Formula & Symmetry & Case & Theory & Remark & Isotropic ²⁹Si hyperfine parameter A_iso [MHz] & Anisotropic ²⁹Si hyperfine constant b (A∥ = a + 2b) [MHz] \\
\hline
diamond cubic Si & - & nearest-neighbor B_Si–V_Si pair, charge -1, spin 1, about C3v symmetry, nucleus: Si with 4 Si at 2.36 to 2.37 Å, 2.37 Å from the atom with the most spin, mean of 6 alike & r2SCAN on HSE06 geometries & the isotropic part lacks core polarization & -11.5 & -2.16 \\
β-Si3N4 & - & point defect Si_i, charge +3, spin 1/2, about Cs symmetry, nucleus: Si with 3 N at 1.74 to 1.93 Å and 1 Si at 2.46 Å, part of the defect and with the most spin & HSE06 hybrid DFT & the isotropic part lacks core polarization & -1377 & -49.3 \\
4H-SiC & P63mc & vacancy of C next to a vacancy of Si, 4H polytype, charge -1, spin 1/2, on the quasi-cubic site of C and the quasi-cubic site of Si, about Cs symmetry, nucleus: Si with 4 C at 1.78 to 1.91 Å, 3.69 Å from the atom with the most spin, mean of 2 alike & r2SCAN on HSE06 geometries & the isotropic part lacks core polarization & 5.52 & -0.27 \\